Crystal & Case & Functional & Remark & Mean titanium–ligand distance [Å] & Shortest Ti–ligand distance [Å] & Effective coordination number (ECN) of titanium & Maximum displacement of titanium atoms from their ideal sites [Å] & Mean antimony–ligand distance [Å] & Shortest Sb–ligand distance [Å] \\
\hline
rutile-type TiO$_2$ with 1 Be and 2 Sb substituted on the Ti sublattice per 16-formula-unit cell & most stable configuration found, fully relaxed cell, P1 symmetry & r²SCAN+rVV10 & not checked against measurements; the rutile cell is partly reconstructed; the rutile cell can't hold a distortion that may lower it & 1.946 & 1.794 & 5.7 & 0.24 & 1.976 & 1.910 \\